Q: What does PBE+U give for Li2PtP2O7 (Imma) (remark: doubtful)?
A: The hole mass (harmonic mean over directions) is 0.738 m_e.

Q: What does GLLB-SC give for Ge2N2O (Imm2) (+3% uniaxial strain along [010])?
A: The hole mass (harmonic mean over directions) is 1.161 m_e.

Q: What does r2SCAN give for HfGe2SiO8 (Pmmm)?
A: The hole mass (harmonic mean over directions) is 1.769 m_e.

Task: estimate the GFN1-xTB (tight binding) result for hexagonal diamond (carbon).
Answer: hole mass (harmonic mean over directions) 0.549 m_e
When C (diamond, Fd-3m) is measured, the hole mass is 1.1 m_e (single crystal, effective mass from Hall data, natural p-type, Hall measurements).

Q: What does TPSS give for SrMg2N2 (P4mm) (remark: doubtful)?
A: The hole mass (harmonic mean over directions) is 1.191 m_e.

Task: estimate the r2SCAN result for BiGa2N3 (Cm).
Answer: hole mass (harmonic mean over directions) 1.432 m_e

Task: estimate the r²SCAN+D3(BJ) result for Si2O3H2 (R-3) (+1.2% uniaxial strain along [0001]) (remark: doubtful).
Answer: hole mass (harmonic mean over directions) 6.005 m_e

Task: estimate the PBE result for CdZn2S3 (P3m1) (+1.6% biaxial strain in the (0001) plane).
Answer: hole mass (harmonic mean over directions) 0.458 m_e